Simulation summary

* Sm₂As₄O₉ (space group P1̄, #2): r2SCAN bulk/shear modulus ratio 1.39, longitudinal speed of sound 3.73 km/s, transverse wave speed cT 2.26 km/s, mean sound speed 2.50 km/s, ΘD 299 K, minimal lattice thermal conductivity (k_min) 0.74 W m-1 K-1
* BaCaV₂O₇ (space group Pnma, #62): r2SCAN band gap pressure coefficient 2.1 meV/GPa, calculated band gap volume deformation potential -0.11 eV, calculated dE_g^dir/d ln V -0.24 eV, modulus of hydrostatic compression 54.0 GPa
* YZnSbO (space group P4/nmm, #129): r2SCAN shifted to the HSE06 gap n⊥c (λ = 589 nm) 3.94, refractive index for 589 nm light polarised parallel to the c-axis 3.64
* MgPdP (space group P-62m): r2SCAN interband contribution to ε2 at 3 eV 10, interband contribution to ε2 at 5 eV 9.5